Computed values

r²SCAN gives ZrCrMo$_5$P$_4$ (Amm2, orthorhombic) (remark: doubtful) a mixing energy relative to ZrCr$_6$P$_4$ and ZrMo$_6$P$_4$ in the P$\bar{6}$m2 structure of -35.65 meV atom⁻¹.